Simulation summary

formula, symmetry, system, theory, remark, lowest Γ-point phonon frequency excluding acoustic modes (imaginary reported as negative) [1/cm]
CuMgS2, "P-4m2, tetragonal", -, PBE, -, 99.51
Ge3ZrSn2O9, "Cmmm, orthorhombic", -, MACE-MPA-0 (machine-learned potential), -, -254.8
La2BiAl3O9, "Cmmm, orthorhombic", -, PBE, -, -95.46
CdC2Se2, "Pc, monoclinic", -, PET-OMAD-S (machine-learned potential), -, 79.98
LiYF4, "R-3m, rhombohedral", -, PBE, -, -204.9
HfZr2NbO8, "Pmm2, orthorhombic", -, PET-OMat-S (machine-learned potential), -, 27.69
Mg3As2, "P-3m1, trigonal", on the lattice of Mg3Sb2, PBEsol, -, -51.74
ordered Sn0.125Si0.375Ge0.5, "P-43m, cubic", +1% biaxial strain in the (001) plane, PBE, -, 70.69
Pb3Hg2S5, "C2/m, monoclinic", -, MACE-MPA-0 (machine-learned potential), -, -102.0
MgSc2C2, "P-6m2, hexagonal", -, LDA, doubtful, 119.9
β′-AuZn, -, +4.5% shear strain between [001] and [110], PBE, -, 109.1
InScAsCl, "R3m, rhombohedral", at 8 GPa, r2SCAN+rVV10, -, 35.48
GeSi2, "I-4m2, tetragonal", -2% uniaxial strain along [001], Tersoff (force field), -, 148.2
Ba2ZrPbO6, "P4/mmm, tetragonal", -, SevenNet-l3i5 (machine-learned potential), -, -46.56
InSnTe2, "P4/mmm, tetragonal", "+1% biaxial strain in the (001) plane, other dimensions held", PBEsol, -, 29.83
LiInTe2, "P3m1, trigonal", +0.75% biaxial strain in the (0001) plane, PW91, -, 29.53